DFT results

compound, symmetry, system, method, remark, result
Ti2SiPb, P-6m2, -0.5% biaxial strain in the (0001) plane, PET-OMat-S (machine-learned potential), -, volume per atom 20 Å³/atom
SnGeTe₂, "R3̄m, No. 166", +3.6% biaxial (0001) strain at constant perpendicular cell length, MACE-MPA-0 (machine-learned potential), without LO-TO splitting, maximum zone-center phonon frequency (no LO-TO splitting) 132 cm-1
titanium disulfide (TiS₂), "P3̄m1, No. 164", under biaxial strain of +2% in the (0001) plane, r2SCAN+rVV10, -, E_strain 7.850 meV atom⁻¹; mean in-plane normal stress in the tension-positive convention 3.429 GPa
MgTi, "Pm3̄m, No. 221", -, DFT (PBEsol), -, cell length a 3.325 angstrom; calculated density 3.261 g/cc; average nearest-neighbor distance ⟨d_NN⟩ 2.879 angstrom
Si2CGe, P3m1, +0.8% biaxial strain in the (11-20) plane, GFN1-xTB (tight binding), -, volume per atom 17 Å³/atom
AlInAsP, "R3m, No. 160", -, PBE0, -, calculated lowest direct bandgap 2.204 eV
MoTa₂VSi₈, "P4/mmm, No. 123", -, PET-OMat-S (machine-learned potential), -, elastic stiffness constant C44 170.9 GPa
AgW₂, "Fmmm, No. 69", "under uniaxial strain of +1.5% in the [100] direction, other dimensions fixed", SCAN, -, calculated band gap 0.0 eV
zinc-blende ZnS, "F4̄3m, No. 216", under biaxial strain of -2.4% in the (001) plane, PET-OMat-S+D3(BJ) (machine-learned potential), -, E_strain 6.723 meV atom⁻¹; mean in-plane normal stress in the tension-positive convention -2.372 GPa
NiPt₂Pd, "Pmmm, No. 47", lattice fixed to that of CoPt₂Ni, revPBE, -, net magnetization 0.3 Bohr magnetons per atom
ZrFe₂Si₂, "I4/mmm, No. 139", -, DFT (r2SCAN), -, N(E) within ~0.2 eV of E_F 0.686 states/eV per atom
Ga₂TeS, "R3̄m, No. 166", -, PET-OMat-S (machine-learned potential), -, elastic stiffness constant C11 66.46 GPa; elastic stiffness constant C12 42.12 GPa; elastic stiffness constant C13 43.44 GPa; elastic stiffness constant C33 68.86 GPa; elastic stiffness constant C44 9.90 GPa